crystal  system  functional  remark  stretched O-H bond length in the TS geometry (bond breaking) [Å]  TS imaginary mode frequency with a frozen slab (absolute value) [cm^-1]  net Bader charge of the adsorbate at the transition state [e]  ZPVE correction to the forward barrier height [eV]
splitting of surface-bound H₂O into adsorbed OH and one hydrogen adatom on the silicon-terminated (111) face of CoSi₂ precovered with 10.8 oxygen atoms per square nanometer  1.12 nm² cell  rev-vdW-DF2  the layer has a lower arrangement that the search missed; the barrier may be too high, as the path starts above the reactants' lowest state; the surface itself rearranges; counts from the reactant's rearranged layer; the top may be too high, as its layer is in a higher form than the reactant's; may include a further rebuilding of the surface  1.29  1289  -0.37  -0.20